According to HSE, F substituting for O in CaLa2CrO6 in R-3 (1 in 18) has a net spin moment of the cell of 7 μB and a largest spin moment on one atom of 2.288 μB.
According to HISS, the Ga₄BAs₄Sb (11-20) surface in R3m (3.9 Å film) (remark: doubtful: it includes the strain energy of another functional's geometry) has a surface energy of 0.40 J/m².